At the r²SCAN level, LaCu2Ga3 [P6/mmm] (remark: without LO-TO splitting) shows an ω_max(Γ) of 242 cm⁻¹.